Calculated properties

Compound & Case & Functional & Remark & Result \\
\hline
a-GaF$_{3}$ & reaction Ga* + 3 F* + 3 Zn(C2H5)2(g) → Ga vacancy + Ga(C2H5)3(g) + 3 ZnF(C2H5)(g) at a top Ga atom (originally bonded to 5 F), 1.39 nm^2 surface supercell & rev-vdW-DF2//r2SCAN+rVV10 & r2SCAN+rVV10 missed its lab check on which materials etch; one site of one small amorphous model & net reaction energy per atom removed 1.64 eV \\
a-InGaZnO$_{4}$ (low density, 5.53 g/cc) & In atom (with a share of the trapped electrons; neighbours O at 2.12, 2.14, 2.15 and 2.22 Å; nearest metal In at 2.81 Å; 2.49 Å from the defect) at an O vacancy holding one H (charge -1; as H on metal; the missing O was bonded to 3 In and 1 Zn; nearest metals Zn at 2.1 Å, In at 2.3 Å, In at 2.5 Å, In at 2.5 Å and In at 2.8 Å) & HSE06 ΔSCF on r2SCAN geometries & not checked against measurements; a learned potential made the glass; it may ionize in a larger cell; metals trap two of the electrons, and in HSE06 such forms are almost never as stable as charge +1; without the cell's charged background, about 0.2 eV higher per unit of positive charge & In 3d BE shift vs. mean In BE of the defect-free film -0.46 eV \\